Pb$_7$S$_3$Se$_3$Te (space group P1), Bi substituting for Pb (Bi$_{\mathrm{Pb}}$) (site 2 of 7), site fraction 1/14; r²SCAN; substitution energy: 1.3 eV
Hf$_2$N$_7$Ti$_5$ (space group R-3m), Pb substituting for Ti (Pb$_{\mathrm{Ti}}$) (site 3 of 3), Pb doping level: 20%; r²SCAN; average distance from the impurity site to the 6 nearest atoms: 2.973 Å; volume change per atom: 14.94 %
(110) NbRh$_3$Ti$_2$ surface (space group P4/mmm), film thickness 4.1 Å; HSE06; work function φ: 4.2 eV
Au$_4$RuSc$_5$ (space group P4/mmm); r²SCAN+SOC; mean density of states in a window of roughly ±0.2 eV centred on E$_F$: 0.538 states/eV per atom
D019 SnTi$_3$; r²SCAN; lattice parameter a: 5.891 Å; lattice constant c: 4.747 Å [experiment: a = 5.9 Å (Ni3Sn type)]
VMo3Ga2C2 (space group P3m1), (11-20) surface, 7.5 Å film; SG4; work function φ: 3.9 eV
Cl$_4$GeMn (space group C2/m); rVV10; atomic volume: 24 Å^3/atom
(110) AlMn$_2$Mo surface (space group Fm-3m), film thickness 4.1 Å; LDA (remark: doubtful); work function φ: 4.5 eV
(11-20) Mg$_2$Pb$_3$S$_3$Se$_2$ surface (space group R-3m), film thickness 6.0 Å; r²SCAN; E$_{surf}$: 0.6 J/m^2
Ba$_6$Ni$_2$O$_7$Si (space group P1), dopant pair: middle; r²SCAN; total spin magnetic moment of the cell: 6 μB; highest spin moment of any atom: 1.419 μB
STe$_2$Zn$_3$ (space group C222), neutral Zn self-interstitial (Zn$_{\mathrm{i}}$), 24-atom supercell, referenced to the pure elements; PET-OMat-S (machine-learned potential); formation energy E$_f$: 1.7 eV
HfRhNi4 (space group F-43m), Ag substituting for Rh, 1 in 4; AM05; mean density of states in a window of roughly ±0.4 eV centred on E$_F$: 1.200 states/eV per atom